Computed values

Mo2RuB2 (Pnnm), aluminum dissolved at low concentration by r2SCAN (remark: it replaces Ru) -> ΔH_sol at saturation 1.59 eV, solute-induced volume change 0.2 Å³ per solute atom
Mo2C (P-31m), nickel dissolved at low concentration by r2SCAN (remark: it replaces Mo) -> ΔH_sol at saturation 1.00 eV, solute-induced volume change -3.4 Å³ per solute atom